r²SCAN on HSE06 geometries gives C on N's site next to Ca on Al's site in wurtzite AlN (P63mc) (charge +1, spin 1/2, about Cs symmetry, nucleus: N with 3 Al at 1.90 to 1.94 Å and 1 Ca at 2.23 Å, with the most spin) (remark: this charge is never the stable one) an e²Qq/h (¹⁴N) of 4.51 MHz and a net spin within the atom's Voronoi cell of 0.672 electrons.